Computed values

rev-vdW-DF2 run on a-SiO2 terminated by OH at an areal density of 4.1 nm⁻², band of the O-H stretch of hydrogen-bonded OH bonded to Si (the 2nd highest in wavenumber of 3 such; one mode per cell) at the reacting site after the step O-H* + SiMe3(OEt) → O-SiMe2(OEt)* + CH4, supercell cross-section 1.5 nm² (remark: one small patch, and a learned potential made the glass; the product may have lower forms) finished: bond length averaged over the stretching bonds = 0.995 Å